First-principles data

Within RPBE on rescaled r²SCAN geometries, the B–vacancy complex in Nb (Im-3m, #229) (vacancies in equilibrium, under 1 bar each of B2H6 and H2, if no compound forms) (remark: not checked against measurements; beyond the dilute limit, so only a formal value) is found to have a log₁₀ c_eq (dissolved B atoms per host atom, T = 800 °C) of 1.2.

Bᵢ in Al₃Ni₂ (P-3m1, #164) (B takes a site of Ni and pushes that atom out, under 1 bar each of B2H6 and H2, if no compound forms) was studied in RPBE on rescaled r²SCAN geometries (remark: not checked against measurements; the lowest interstitial has a host atom off its site, which may take a high barrier to reach; in the undisturbed crystal it would dissolve less, bind to vacancies more strongly and perhaps move faster; beyond the dilute limit, so only a formal value), where its log₁₀ c_eq (dissolved B atoms per host atom, T = 800 °C) equals -1.5.

Interstitial B in MoP (P-6m2) (under 1 bar each of B2H6 and H2, if no compound forms) was studied in r²SCAN+rVV10 on rescaled r²SCAN geometries (remark: not checked against measurements), where its log₁₀ c_eq (dissolved B atoms per host atom, T = 100 °C) equals -25.7, its log₁₀ c_eq (dissolved B atoms per host atom, T = 400 °C) equals -12.0 and its log₁₀ c_eq (dissolved B atoms per host atom, T = 800 °C) equals -5.5.